Computed values

| Compound | Symmetry | Case | Functional | Remark | Result |
|---|---|---|---|---|---|
| CuZnGa2 | #63 | biaxially strained by -3% in the (010) plane | r2SCAN | - | longest Cu–X distance (X = first-shell neighbor) 2.665 Å; (010) out-of-plane strain 2.521 % |
| Y6ScInN8 | #12 | biaxially strained by +2% in the (001) plane | r2SCAN | - | longest Sc–X distance (X = first-shell neighbor) 2.380 Å; (001) out-of-plane strain -1.064 % |
| V4FeSe4 | I4/m | on the lattice of V4FeS4 | PBEsol | - | average DOS within approximately ±0.2 eV of the Fermi level 0.675 states/eV per atom; spin polarization near the Fermi level 1.41 %; largest on-site spin moment 1.842 Bohr magnetons |
| Cu2ZrSe2Te | Imm2 | - | r2SCAN+rVV10 | doubtful | m_e* 1.07 m_0 |